Computed values

Within WC, rhombohedral Bi [R-3m] (remark: doubtful: it includes the strain energy of another functional's geometry) is found to have an energy difference ΔE with respect to the Cmce phase of -40.70 meV/atom.
BiSn [I-4m2] was studied in WC (remark: doubtful: it includes the strain energy of another functional's geometry), where its energy difference ΔE with respect to the Cmce phase equals 13.08 meV/atom.